Calculated properties

NiBi2GeO6 (space group R3) was studied in r²SCAN, where its G equals 53 GPa and its E equals 139 GPa.
Within r2SCAN+rVV10, PdCaO2(102) (space group P4/mmm) (remark: perhaps lowered by a distortion) is found to have a specific surface energy of 1.2 J m-2.
Within r2SCAN+rVV10, Sb23O30F3 (space group Cm) is found to have an enthalpy of formation of -1.4 eV/atom.
Within HSE, SnAl2ZnP4 (space group I-4) is found to have a calculated band gap of 2.0 eV.
Within r²SCAN, B2TeSe (space group R3m) is found to have a net magnetization of 0.0 Bohr magnetons per atom.
Ge11Si5O32 (space group Cmmm) was studied in r²SCAN, where its minimum energy spacing between the highest and second-highest valence bands near the band edge equals 0.34 eV, its smallest principal effective mass of holes equals 1.37 m0 and its separation ΔE between the top valence band and the next lower band at the hole band edge equals 0.39 eV.
Within GW (G₀W₀@r2SCAN), TaCs3S4 (space group Pnma) is found to have a calculated band gap of 4.9 eV.
Within r²SCAN, ScTi5N3 (space group Imma) is found to have a net magnetization of 0.0 Bohr magnetons per atom.
Within HSE, Y2Ba3F12 (space group P4/mbm) is found to have a calculated minimum direct band gap of 9.40 eV and a calculated fundamental gap including spin–orbit effects of 9.39 eV.
HfLa2Te4Se (space group Pnma) was studied in r2SCAN+rVV10, where its mean atomic volume equals 29 Å^3/atom.
Within self-consistent phonons (a learned potential corrected by r2SCAN, on DFT's structure as the potential relaxed it when warm), Ba3Ag2Sc2O5Te2 (space group I4/mmm) (temperature: 300) is found to have a minimum static SCPH frequency in the supercell at room temperature with a machine-learned potential corrected to r2SCAN of 26 cm-1, a static ω of the softest cell-doubling phonon (T = 300 K, SCPH, r²SCAN-corrected ML potential) of 26 cm-1, a static-limit frequency of the softest q = 0 optical phonon at room temperature from SCPH with a machine-learned force field corrected to r²SCAN of 44 cm-1, a static frequency of the softest zone-centre optic mode, when that mode is polar, from SCPH at room temperature using an r²SCAN-corrected interatomic potential of 44 cm-1, a lattice anharmonicity σ for thermal plus zero-point displacements at room temperature by SCPH with an r2SCAN-corrected machine-learning force field of 0.26 and a volume at room temperature from SCPH with an r2SCAN-corrected machine-learned potential of 20.00 Å^3/atom.
CdHgTi2B3 (space group P-3m1) was studied in r2SCAN+rVV10, where its crystal density equals 8.28 g cm⁻³, its energy relative to competing phases equals 36 meV atom⁻¹, its E_coh per atom equals 5.12 eV/atom and its N(EF) equals 0.28 per eV per atom.
Within r2SCAN+rVV10, Ag3NbPo4 (space group P-43m) (remark: with spin-orbit coupling) is found to have an energy relative to competing phases of 113 meV atom⁻¹.
Within HSE, FePt3Sb3As3Te2 (space group P21) is found to have a calculated minimum direct band gap of 0.59 eV and a calculated fundamental gap including spin–orbit effects of 0.50 eV.
YNaCs2H6(111) (space group Fm-3m) was studied in r²SCAN (remark: may be polar), where its specific surface energy equals 0.5 J m-2.
Within G₀W₀@r2SCAN, Cd10P2O4S9F4 (space group I-4) is found to have a calculated Eg^G₀W₀ of 2.58 eV.
The (013) surface of Tl3InZr2O10 (space group P21/m) (against: water) was studied in r²SCAN (remark: about 0.4 eV less on a face of like energy), where its semilocal ionization energy equals 7.11 eV and its electron affinity (semilocal DFT) equals 6.02 eV.
Within a fit to the RPA's screening (on r2SCAN's bands), AlIrOsZr (space group F-43m) is found to have an inverse screening length μ of 1.49 Å⁻¹.
Within HSE, HfGe2MoTe3O2F16 (space group C2) is found to have a calculated band gap of 2.8 eV.
Within r²SCAN, GdYBiSc3O6(O2)3 (space group P1) is found to have an enthalpy of formation of -2.7 eV/atom.
A neutral vacancy on the nitrogen sublattice in NbTi4N5 (space group I4/mmm) (under nitrogen-rich conditions) was studied in r²SCAN, where its energy of formation equals 1.7 eV.
Within r²SCAN, the (001) surface of Mg5Ta4O15 (space group P1) is found to have a specific surface energy of 1.0 J m-2.
Bi3Zr5 (space group P6_3/mcm) was studied in r2SCAN+rVV10 (remark: the magnetic order is undecided), where its maximum atomic magnetic moment μ_max equals 0.25 μ_B, its saturation magnetization equals 0.08 T, its absolute DOS spin polarization at EF equals 18 % and its lowest energy among non-FM spin configurations, referenced to FM equals 4 meV per magnetic atom.
TaMgLaCaO6(101) (space group Pc) was studied in r²SCAN, where its specific surface energy equals 1.5 J m-2.
CuTiSe2 (space group P21/m) was studied in r²SCAN, where its mean atomic volume equals 19 Å^3/atom.
Ruddlesden–Popper Ti3La2K2O10 was studied in r²SCAN, where its calculated band gap equals 2.5 eV. Experiment gives it a band gap of 3.5 eV.
Within r²SCAN, AlCoAcLaO6(102) (space group P4/nmm) (treated as non-magnetic) is found to have a specific surface energy of 1.8 J m-2.
Within r2SCAN+rVV10, SrBa3C6 (space group P2_1) is found to have an enthalpy of formation of -0.1 eV/atom.
Sc2Co2NiSi (space group Cmcm) was studied in r²SCAN, where its net magnetization equals 0.0 Bohr magnetons per atom.
CoAl2VO6 (space group R3) was studied in r²SCAN, where its net magnetization equals 0.0 Bohr magnetons per atom.
Within PET-MAD corrected by r2SCAN, by classical dynamics, NbBiBa2O6 (space group R-3) (element: O, temperature: 1200, vacancies: 0) (remark: an upper limit) is found to have a log Dtr (or upper bound) for O in the ideal lattice from DFT-corrected MLIP MD at T = 1200 K of -7.84 cm²/s and a log₁₀ O-ion conductivity (or upper bound) of the defect-free crystal at 1200 K from MD with a DFT-corrected potential of -2.49 S/cm.
Ru4SrCsAs4 (space group P4/mmm) was studied in GGA-PBEsol, where its crystal density equals 7.19 g cm⁻³ and its N(EF) equals 0.40 per eV per atom.